DFT results

crystal; symmetry; system; method; result
Pt5 Se1 Y3; I4/mmm, #139; -; r²SCAN; "weighted surface energy of the Wulff shape 0.74 J/m²; area fraction of the dominant facet family in the Wulff shape 65 %; degree of flatness of the equilibrium particle shape 3.72; equilibrium crystal shape (ECS) elongation 1; equilibrium morphology sphericity 0.70; formation energy of a 5-nanometer particle -1.193 eV/atom"
Co1 La3 O12 Sr1 Ti3; P1, #1; -; r²SCAN; "ρ 6.14 g/cm^3; energy relative to the most stable decomposition products 49 meV atom⁻¹; cohesive energy of the solid 6.67 eV/atom; density of states at the Fermi energy 0.13 per eV per atom"
Ag2 Au10 Cu21 Pd3; C2/m, #12; -; r²SCAN; cell volume per atom 13.8 Å3/atom
K2 O3 Sn1; Pnma, #62; -; r2SCAN+rVV10; K_0 55 GPa
Be1 N40 Si30; Pm, #6; -; DD-r2SCANH; calculated E_g 4.92 eV
Ni13 Ta3 Te2 Ti2; P-4m2, #115; (001)-oriented surface; BEEF-vdW, on RPBE's structures; "ΔE_ads of H* (DFT, BEEF-vdW) -0.16 eV; ΔE_ads of S* (DFT, BEEF-vdW) 1.35 eV; difference in adsorption energies ΔE_ads(H) − ΔE_ads(S) at the BEEF-vdW level -1.51 eV"
Fe1 Pd1; P4/nmm, #129; (001)-oriented surface; r²SCAN; γ_surf 1.54 J/m²
Sr2BeSbAs; I4122; -; r2SCAN+rVV10; "ρ 4.65 g/cm^3; energy relative to the most stable decomposition products 72 meV atom⁻¹; cohesive energy of the solid 3.69 eV/atom"
K1 Mg1 P1; P4/nmm, #129; silicon atom occupying a phosphorus lattice site (SiP); r²SCAN; "width of the acceptor-related luminescence band at room temperature 0.33 eV; defect Huang-Rhys factor S 9.9"
Bi4 Pb3 Pd3; Fmmm, #69; -; r2SCAN+rVV10; "ρ 11.44 g/cm^3; energy relative to the most stable decomposition products 39 meV atom⁻¹; cohesive energy of the solid 3.45 eV/atom; density of states at the Fermi energy 0.44 per eV per atom"
Ca1 La3 S12 Sb4; P1, #1; -; r²SCAN; cell volume per atom 24.9 Å3/atom
ScVGe; P4/nmm; -; r²SCAN; "elastic shear modulus 51 GPa; Young's modulus 135 GPa"